Calculated properties

At the HSE06 hybrid DFT level, hexagonal F3RbV [P63/mmc] shows a calculated direct band gap of 4.11 eV.

At the HSE06 hybrid DFT level, rhombohedral Al2BF3O3 [R32] shows a calculated direct band gap of 8.98 eV.

At the HSE06 hybrid DFT level, orthorhombic BaMgS4Si [I222] shows a calculated direct band gap of 4.43 eV.

At the HSE06 hybrid DFT level, orthorhombic Li2O5Si2 [Ccc2] shows a calculated direct band gap of 7.24 eV.

At the HSE06 hybrid DFT level, Rb2CdI4 [P21/m] shows a calculated direct band gap of 3.78 eV.

According to DFT (PBE), cubic BiIK2O6 [Fm-3m] has a calculated direct band gap of 1.23 eV.

According to HSE06 hybrid DFT, trirutile-type Al2O6Te has a calculated direct band gap of 4.24 eV.

At the HSE06 hybrid DFT level, tetragonal BiBr2O2Y [P4mm] shows a calculated direct band gap of 3.79 eV.

According to HSE06 hybrid DFT, Cd2Al6Se2S9 [P1] has a calculated direct band gap of 3.64 eV.

At the HSE06 hybrid DFT level, tetragonal CsO6ReSr2 [P4/n] shows a calculated direct band gap of 3.12 eV.

According to HSE06 hybrid DFT, Na3AgS2 [R-3c] has a calculated direct band gap of 3.76 eV.

At the r2SCAN+rVV10 level, rhombohedral As2BiI3Te3 [R3] shows a calculated direct band gap of 1.35 eV.